Calculated properties

Task: estimate the HSE06-D3(BJ) on r²SCAN+rVV10 geometries result for one P atom on defective freestanding ML h-BN (single V_N) (transition state for passage through the defect, whose two faces differ after relaxation, one taken as the upper).
Answer: calculated zone-center energy gap in a periodic sheet of 71 atoms 4.69 eV